Task: estimate the revPBE result for the TiHfSi2 (010) surface (space group No. 11) (d_slab = 7.4 Å).
Answer: E_vac − EF 3.62 eV

Task: estimate the MACE-MPA-0 (machine-learned potential) result for GaThSi (space group No. 119).
Answer: minimum optical phonon frequency ω_min at the Γ point (imaginary modes negative) 82.48 cm-1

Q: What does LDA give for Sn7Ge (space group No. 215)?
A: The electronic density of states near the Fermi level (within about 0.4 eV) is 0.102 states/eV per atom.

Task: estimate the SevenNet-l3i5 (machine-learned potential) result for TiNb2HfO8 (space group No. 35).
Answer: bulk modulus B 203 GPa

Task: estimate the PBEsol result for HZO (HfZrO4) (space group No. 7).
Answer: cell volume per atom 11.5 Å^3/atom

Q: What does SevenNet-l3i5+D3(BJ) (machine-learned potential) give for a neutral interstitial F atom in 2H-copper aluminum oxide (space group No. 194) (32-atom host supercell, chemical potentials taken from the elemental phases)?
A: The formation enthalpy is -0.95 eV.

Q: What does revPBE give for a neutral Mo-site vacancy (site 1 of 2) in Mo3WC4 (space group No. 25) (32-atom host supercell, chemical potentials taken from the elemental phases) (remark: doubtful: it includes the strain energy of another functional's geometry)?
A: The formation enthalpy is 5.88 eV.

Task: estimate the PET-OMAD-S (machine-learned potential) result for the Sn2CuAu (11-20) surface (space group No. 164) (d_slab = 6.5 Å).
Answer: surface energy γ 0.85 J m-2

Q: What does MACE-MPA-0 (machine-learned potential) give for Si8Ge7C (space group F-43m)?
A: The Hill-averaged shear modulus GH is 36.48 GPa, the polycrystalline Young's modulus (Hill) is 92.78 GPa, the single-crystal elastic constant C11 is 100.7 GPa, the single-crystal elastic constant C12 is 51.28 GPa, the single-crystal elastic constant C44 is 47.36 GPa and the maximum zone-centre vibrational frequency of the computational cell is 396.6 cm-1.

Task: estimate the PET-OMat-S (machine-learned potential) result for the CuNiCo (100) surface (space group No. 44) (d_slab = 6.2 Å).
Answer: surface energy γ 2.19 J m-2

Q: What does PBEsol give for ScIn3O6 (space group R3)?
A: The D_calc is 6.449 g/cc, the nearest-neighbor distance averaged over all atoms is 2.104 Å, the lattice parameter a is 5.464 Å, the lattice constant c is 14.50 Å and the mean interatomic distance between indium and its 6 nearest neighbouring atoms is 2.197 Å.

Task: estimate the PBEsol result for a neutral Si antisite on the Mn site in B20 manganese monosilicide (32-atom supercell).
Answer: electronic density of states near the Fermi level (within about 0.4 eV) 0.730 states/eV per atom, electron spin polarization in an energy window around EF -23.01 %, total spin magnetic moment of the cell 12.5 Bohr magnetons and maximum local spin moment 0.916 Bohr magnetons